r2SCAN+rVV10 run on tetragonal-phase (P4mm) BaTiO3 (001) capacitor with a SrO-ended SrRuO3(001) lower electrode and an Al(001) upper electrode, shorted, 17 cation planes, TiO2-terminated, cubic perovskite SrRuO3 and fcc Al electrodes strained to the film, abrupt single-domain model, P down, away from the top interface (remark: not checked against measurements; an electrode reconstructed; carriers spilled into the film in r2SCAN+rVV10, so barriers and fields reflect a pinned band edge, not the interface) finished: Pz(film center)/Pz(bulk) = 109 %
r2SCAN+rVV10 run on ferroelectric Pca2_1 Hf0.5Zr0.5O2(111) film sandwiched between Ru(0001) electrodes under short-circuit conditions, 6 cation planes thick, ordered alloy, hcp Ru strained to fit the film, abrupt single-domain model, polarization counted from cubic fluorite, with Mg in place of all the outermost cations and 1 O removed for each outermost cation at its top interface, polarized away from the top interface (remark: not checked against measurements) finished: Pz(film center)/Pz(bulk) = 71 %
r2SCAN+rVV10 run on TaN/o-Hf0.5Zr0.5O2/TaN stack in short circuit ((001)-oriented Pca2_1 film, Ta-terminated (111) electrodes), 8 cation planes thick, ordered alloy, rock-salt TaN strained to fit the film, abrupt single-domain model, polarization counted from cubic fluorite, with 1 O removed for each outermost cation at its top interface, polarized away from the top interface (remark: not checked against measurements) finished: Pz(film center)/Pz(bulk) = 105 %
r2SCAN+rVV10 run on short-circuited TiN(111)/wz-Al0.67Sc0.33N(0001)/TiN(111) heterostructure with each electrode terminated by its Ti plane, 8 cation planes thick, ordered alloy with zigzag chains of the rarer cation, rock-salt TiN strained to fit the film, abrupt single-domain model, with 1/3 H added for each outermost cation at its top interface, polarized toward the top interface (remark: not checked against measurements; the electrode is strained by up to 5.6%) finished: Pz(film center)/Pz(bulk) = 104 %
r2SCAN+rVV10 run on parallel-plate capacitor of wurtzite-type Al0.67Sc0.33N(0001) with both Mo(110) plates grounded, 8 cation planes thick, ordered alloy with zigzag chains of the rarer cation, bcc Mo strained to fit the film, single domain, with Y in place of all the outermost cations at its top interface, polarized away from the top interface (remark: not checked against measurements; carriers spilled into the film in r2SCAN+rVV10, so barriers and fields reflect a pinned band edge, not the interface) finished: Pz(film center)/Pz(bulk) = 108 %
r2SCAN+rVV10 run on parallel-plate capacitor of wurtzite-type Al0.67Sc0.33N(0001) with both Pt(111) plates grounded, 8 cation planes, ordered alloy with zigzag chains of the minority cation, fcc Pt strained to the film, abrupt single-domain model, all outermost cations at the top interface replaced by Ga, polarization pointing away from the top interface (remark: not checked against measurements) finished: Pz(film center)/Pz(bulk) = 103 %
r2SCAN+rVV10 run on ferroelectric Pca2_1 HfO2(001) film sandwiched between W(110) electrodes under short-circuit conditions, 8 cation planes thick, bcc W strained to fit the film, abrupt single-domain model, polarization counted from cubic fluorite, with 1/2 O added and 1/2 H added for each outermost cation at its top interface, polarized away from the top interface (remark: not checked against measurements) finished: Pz(film center)/Pz(bulk) = 104 %
r2SCAN+rVV10 run on Pca2_1 Hf0.5Zr0.5O2(111) ferroelectric capacitor with Pt(111) electrodes under short-circuit boundary conditions, 6 cation planes thick, ordered alloy, fcc Pt strained to fit the film, abrupt single-domain model, polarization counted from cubic fluorite, with 1 O added for each outermost cation at its top interface, polarized toward the top interface (remark: not checked against measurements; an electrode reconstructed) finished: Pz(film center)/Pz(bulk) = 125 %
r2SCAN+rVV10 run on CoAl(001)/PbZr0.5Ti0.5O3(001)/CoAl(001) capacitor (P4mm film, Co-terminated electrodes) under short-circuit boundary conditions, 17 cation planes thick, ending in PbO, ordered alloy, CsCl-type CoAl strained to fit the film, abrupt single-domain model (remark: not checked against measurements) finished: Pz(film center)/Pz(bulk) = 95 %